Computed values

We ran DFT-r2SCAN on Ca2Co2GeC (space group Immm) and found that its nearest neighbours (Co–C) is 1.75 Å, its nearest neighbours (Co–Ge) is 2.33 Å and its nearest neighbours (Ca–C) is 2.58 Å. We ran DFT-r2SCAN on Y4UP5 (space group Immm) and found that its nearest neighbours (U–P) is 2.82 Å and its nearest neighbours (Y–P) is 2.82 Å. When Ti2Co2PdAl5 (space group P4/mbm) is calculated with DFT-r2SCAN, the nearest neighbours (Co–Al) is 2.40 Å, the nearest neighbours (Ti–Co) is 2.52 Å and the nearest neighbours (Pd–Al) is 2.70 Å. We ran r2SCAN+rVV10 on C12H32Br2CuO10 (space group P-1) and found that its nearest neighbours (H–O) is 0.97 Å, its nearest neighbours (H–C) is 1.10 Å, its nearest neighbours (C–O) is 1.42 Å, its nearest neighbours (Cu–O) is 1.92 Å and its nearest neighbours (Cu–Br) is 2.39 Å.